First-principles data

Formula	Space group	Method	Birefringence	Real part of the refractive index	experiment
RbBaTiTaO$_6$	R3m, No. 160	r2SCAN, of the electrons alone, at long wavelengths	0.087	2.240	-
Hf7TiO16	P-4m2	r2SCAN, of the electrons alone, at long wavelengths	0.006	2.218	-
TaAs4O8F	P4mm	HSE06, of the electrons alone, at long wavelengths	0.323	1.770	-
La$_2$B$_8$O$_{15}$	P2/c, No. 13	r2SCAN, of the electrons alone, at long wavelengths	0.008	1.845	-
LaYTi$_2$O$_5$S$_2$	P4/nmm, No. 129	r2SCAN, of the electrons alone, at long wavelengths	0.002	2.489	-
LiRuO3	R3c	HSE06, on the structure from r2SCAN, of the electrons alone, at long wavelengths	0.273	3.424	-
Ca7(CN2)3F8	R-3m	r2SCANh, of the electrons alone, at long wavelengths	0.159	1.589	-
BaPbTi$_2$O$_6$	R3m, No. 160	r2SCANh, of the electrons alone, at long wavelengths	0.142	2.368	-
MgSb$_2$Se$_2$S$_2$	P6$_3$mc, No. 186	r2SCAN, of the electrons alone, at long wavelengths	0.641	3.403	-
Cs$_2$LiPO$_4$	Cmc2$_1$, No. 36	r2SCAN, of the electrons alone, at long wavelengths	0.017	1.628	-
lead zirconate (PbZrO$_3$)	R$\bar{3}$, No. 148	r2SCANh, of the electrons alone, at long wavelengths	0.140	2.053	PbZrO3 (Pbam): refractive index 2.2 (at 589 nm, greatest principal value)
SmAcBe$_2$O$_5$	C2, No. 5	r2SCAN, of the electrons alone, at long wavelengths	0.058	2.011	-
La$_9$Sc$_7$O$_{24}$	P$\bar{1}$, No. 2	r2SCAN, of the electrons alone, at long wavelengths	0.050	2.144	-
GeSi$_2$O$_6$	P4$_3$2$_1$2, No. 96	r2SCAN, of the electrons alone, at long wavelengths	0.007	1.541	-
Na$_9$Sr(CN$_2$)$_5$(N$_3$)	P4/mmm, No. 123	r2SCAN, of the electrons alone, at long wavelengths	0.007	1.672	-
Aurivillius-phase La$_2$Bi$_2$Ti$_3$O$_{12}$	-	HSE06, of the electrons alone, at long wavelengths	0.064	2.316	-
MnTiSiO$_5$	C2/c, No. 15	HSE06, on the structure from r2SCAN+U, of the electrons alone, at long wavelengths	0.133	2.023	-
sodium auride (NaAu)	Fm$\bar{3}$m, No. 225	HSE06, of the electrons alone, at long wavelengths	0.000	2.778	-
SrPo$_2$O$_2$(BO$_3$)$_2$	R$\bar{3}$m, No. 166	r2SCAN, of the electrons alone, at long wavelengths	0.471	2.304	-
Mg3P2	Ia-3	r2SCAN, of the electrons alone, at long wavelengths	0.000	2.531	-
Zr$_7$TiNb$_8$O$_{24}$N$_8$	P1, No. 1	HSE06, of the electrons alone, at long wavelengths	0.215	2.521	-
MgAl2SiP4	Pmc21	r2SCAN, of the electrons alone, at long wavelengths	0.040	2.751	-
Al2SiO5	Cmc21	r2SCAN, of the electrons alone, at long wavelengths	0.017	1.554	Al2SiO5 (sillimanite, Pnma): size of the birefringence 0.02 (single crystal, at 589 nm), refractive index 1.66 (at 589 nm, average over directions)
calcium metaborate (CaB$_2$O$_4$)	Pbcn, No. 60	HSE06, of the electrons alone, at long wavelengths	0.128	1.616	-
NiTa2O6	Pbcn	HSE06, on the structure from r2SCAN+U, of the electrons alone, at long wavelengths	0.075	2.129	-
La$_2$Th$_3$O$_9$	I$\bar{4}$m2, No. 119	HSE06, of the electrons alone, at long wavelengths	0.036	2.019	-
MgZnTi$_2$O$_6$	R3, No. 146	HSE06, of the electrons alone, at long wavelengths	0.212	2.107	-
Li$_3$MgZrNb$_3$W$_4$O$_{24}$	R3, No. 146	r2SCAN, of the electrons alone, at long wavelengths	0.058	2.226	-
AcPSe3	P21/m	r2SCANh, of the electrons alone, at long wavelengths	0.279	2.700	-
RbLiSi$_2$Te$_3$	R3c, No. 161	r2SCAN, of the electrons alone, at long wavelengths	0.463	2.553	-
Cu2ZnTiS4	No. 111	HSEsol, of the electrons alone, at long wavelengths	0.309	2.601	-
Sr$_4$GeSiB$_4$O$_{14}$	P$\bar{4}$, No. 81	r2SCAN, of the electrons alone, at long wavelengths	0.006	1.747	-